LDA predicts that Cs2Cd2SSe2 (space group C2/m) (+2% biaxial strain in the (100) plane) has an E_strain of 3.308 meV per atom and an average in-plane normal stress (+ tensile, − compressive) of 0.816 GPa.

MS2 gives Ga2AlN3 (space group I-4m2) (-2.25% biaxial strain in the (110) plane) an E_strain of 10.62 meV per atom and an average in-plane normal stress (+ tensile, − compressive) of -6.492 GPa.

LDA predicts that AlSiS (space group #166) (under biaxial strain of +1.5% in the (0001) plane, other dimensions fixed) has an E_strain of 4.574 meV per atom and an average in-plane normal stress (+ tensile, − compressive) of 2.271 GPa.

PET-OMAD-S (machine-learned potential) gives MgCd2S3 (space group #119) (+1% uniaxial deformation along [001]) an E_strain of 0.194 meV per atom and a uniaxial tensile stress (negative in compression) of 0.265 GPa.

PBEsol predicts that Rb4SeTe (space group #166) (-2.4% equibiaxial strain in (11-20)) has an E_strain of 3.845 meV per atom and an average in-plane normal stress (+ tensile, − compressive) of -0.572 GPa.

rigid-ion Morse (force field) gives rock-salt SrO (space group #225) (-1.6% equibiaxial strain in (001)) an E_strain of 5.574 meV per atom and an average in-plane normal stress (+ tensile, − compressive) of -3.433 GPa.

PBEsol predicts that Al2B4N3P3 (space group #21) (ε = +3% along [100], all other strain components zero) has an E_strain of 11.43 meV per atom and a uniaxial tensile stress (negative in compression) of 12.05 GPa.

SevenNet-l3i5 (machine-learned potential) predicts that WTiSi3C5 (space group P3m1) (-2.4% uniaxial strain along [11-20], other dimensions held) has an E_strain of 6.554 meV per atom and a uniaxial tensile stress (negative in compression) of -7.673 GPa.

vdW-DF-cx predicts that SnBi2Se2Te2 (space group R3m) (+0.8% biaxial strain in the (0001) plane) has an E_strain of 0.896 meV per atom and an average in-plane normal stress (+ tensile, − compressive) of 0.541 GPa.

MACE-MPA-0+D3(BJ) (machine-learned potential) gives InGaAl2P4 (space group Cm) (-4.5% biaxial strain in the (001) plane, other dimensions held) an E_strain of 59.88 meV per atom and an average in-plane normal stress (+ tensile, − compressive) of -10.65 GPa.

PET-OMat-S (machine-learned potential) predicts that NaCl-type CdSe (+1% equibiaxial strain in (001)) has an E_strain of 1.627 meV per atom and an average in-plane normal stress (+ tensile, − compressive) of 1.086 GPa.

GFN1-xTB (tight binding) predicts that GaAl3As2PSb (space group Pm) (+1% biaxial strain in the (001) plane) has an E_strain of 1.814 meV per atom and an average in-plane normal stress (+ tensile, − compressive) of 1.214 GPa.